Simulation summary

When Fm-3m CsH(110) on P-31m Li2ZrF6(10-10) is calculated with r²SCAN+rVV10 with HSE06 band edges, the valence band step from Li₂ZrF₆ to CsH is 5.74 eV and the conduction band step from Li₂ZrF₆ to CsH is -0.03 eV.